r²SCAN+rVV10 run on RbTbTe2 [R-3m] finished: hole mass (in the ab plane) = 0.37 m_e, hole mass (along c) = 2.5 m_e
r²SCAN+rVV10 run on Cs2PdSSe [Imm2, #44] finished: hole mass (along c) = 1.0 m_e, hole mass (along a) = 1.1 m_e, hole mass (along b) = 1.9 m_e
r²SCAN+rVV10 run on AuLaSnTe3 [P2_1/m, #11] finished: hole mass (along b) = 0.22 m_e, hole mass (at 9° from a) = 0.43 m_e, hole mass (at 9° from the normal to the ab plane) = 1.1 m_e
DFT-r2SCAN run on CaLi4P2 [R-3m, #166] finished: hole mass (in the ab plane) = 0.43 m_e, hole mass (along c) = 1.8 m_e
DFT-r2SCAN run on Al2MoO10Se2 [Pnma, #62] finished: hole mass (along b) = 2.4 m_e, hole mass (along c) = 4.4 m_e, hole mass (along a) = 8.4 m_e
DFT-r2SCAN run on Ca2F9PbRb3 [P-3m1, #164] finished: hole mass (in the ab plane) = 16 m_e, hole mass (along c) = 39 m_e
DFT-r2SCAN run on ordered Hf0.5Ti0.5O2 [Cmmm, #65] finished: hole mass (along b) = 1.8 m_e, hole mass (along a) = 2.0 m_e, hole mass (along c) = 2.2 m_e
r²SCAN+rVV10 run on C12H4Cl4S4 [P2_1/c, #14] finished: hole mass (along b) = 7.6 m_e, hole mass (along c) = 8.9 m_e, hole mass (normal to the bc plane) = 36 m_e
r²SCAN+rVV10 run on K2MgSiTe4 [I-42m, #121] finished: hole mass (in the ab plane) = 0.72 m_e, hole mass (along c) = 1.7 m_e
r²SCAN+U+rVV10 run on Cl4KMnNa [P2_1/m, #11] finished: hole mass (along b) = 0.79 m_e
r²SCAN+rVV10 run on K2TiBr4Cl2 [C2/m] finished: hole mass (along b) = 0.73 m_e, hole mass (along c) = 1.0 m_e, hole mass (normal to the bc plane) = 32 m_e
r²SCAN+U+rVV10 run on Cl9K3NaV2 [C2/m, #12] finished: hole mass (at 17° from [101]) = 3.4 m_e, hole mass (along b) = 23 m_e
r²SCAN+rVV10 run on RbNaSe [P4/nmm] finished: hole mass (in the ab plane) = 1.4 m_e, hole mass (along c) = 8.7 m_e
DFT-r2SCAN run on Ca2InIrO6 [P21/c] finished: hole mass (at 26° from the normal to the bc plane) = 2.4 m_e, hole mass (along b) = 3.7 m_e, hole mass (at 6° from [10−1]) = 14 m_e
r²SCAN+rVV10 run on AgBiCl6Rb [C2, #5] finished: hole mass (along b) = 8.0 m_e, hole mass (at 6° from [101]) = 9.2 m_e, hole mass (at 8° from [10−1]) = 19 m_e
r²SCAN+rVV10 run on Ho2Li3NdTe6 [C2/m, #12] finished: hole mass (normal to the ab plane) = 0.26 m_e, hole mass (along b) = 1.3 m_e, hole mass (along a) = 1.3 m_e
r²SCAN+rVV10 run on Br8InPb2Sc [P2/m, #10] finished: hole mass (along b) = 0.36 m_e, hole mass (along [10−1]) = 1.1 m_e, hole mass (at 4° from [101]) = 5.5 m_e
r²SCAN+rVV10 run on MnS2 [R-3m, #166] finished: hole mass (in the ab plane) = 1.4 m_e, hole mass (along c) = 1.3 m_e
r²SCAN+rVV10 run on Al2SiTe [I-42d] finished: hole mass (in the ab plane) = 0.38 m_e, hole mass (along c) = 0.55 m_e
DFT-r2SCAN run on GeK2O4Pb [Pmn2_1, #31] finished: hole mass (along a) = 0.37 m_e, hole mass (along b) = 10 m_e, hole mass (along c) = 18 m_e
r²SCAN+rVV10 run on AgLaSrTe3 [Pnma, #62] finished: hole mass (along a) = 0.75 m_e, hole mass (along b) = 0.99 m_e, hole mass (along c) = 1.3 m_e
r²SCAN+rVV10 run on AgBiNaRb [P2_1/m, #11] finished: hole mass (at 4° from a) = 0.98 m_e, hole mass (at 4° from the normal to the ab plane) = 1.8 m_e, hole mass (along b) = 2.2 m_e
DFT-r2SCAN run on B5BaF3O7 [Cmc2_1, #36] finished: hole mass (along c) = 2.2 m_e, hole mass (along a) = 30 m_e
r²SCAN+U run on Cr2O8Sr3 [P1, #1] finished: hole mass (at 17° from the normal to the ac plane) = 3.0 m_e, hole mass (at 2° from a) = 5.9 m_e, hole mass (at 4° from the normal to the ab plane) = 15 m_e
DFT-r2SCAN run on CeHf7O16 [P1, #1] finished: hole mass (at 3° from the normal to the ab plane) = 1.4 m_e, hole mass (at 15° from b) = 3.7 m_e, hole mass (at 15° from a) = 6.9 m_e
r²SCAN+rVV10 run on LaAuOSe [P21] finished: hole mass (along b) = 0.77 m_e, hole mass (along a) = 0.85 m_e, hole mass (normal to the ab plane) = 45 m_e
DFT-r2SCAN run on CsO6PaW [Imma, #74] finished: hole mass (along b) = 2.4 m_e, hole mass (along a) = 5.2 m_e, hole mass (along c) = 6.5 m_e
r²SCAN+rVV10 run on LaNa2NdSe4 [P2/m, #10] finished: hole mass (normal to the bc plane) = 0.68 m_e, hole mass (along c) = 2.1 m_e, hole mass (along b) = 2.1 m_e
r²SCAN+rVV10 run on BeCu2SiTe4 [I-42m, #121] finished: hole mass (in the ab plane) = 0.34 m_e, hole mass (along c) = 0.39 m_e
DFT-r2SCAN run on CaSiAs2 [I-42d] finished: hole mass (in the ab plane) = 0.58 m_e, hole mass (along c) = 0.20 m_e
r²SCAN+rVV10 run on C15H16AgN3O3S [P-1, #2] finished: hole mass (along c) = 2.3 m_e, hole mass (at 14° from the normal to the bc plane) = 21 m_e
DFT-r2SCAN run on Sm2GeB2O8 [Pbcn] finished: hole mass (along b) = 4.8 m_e, hole mass (along c) = 6.9 m_e, hole mass (along a) = 18 m_e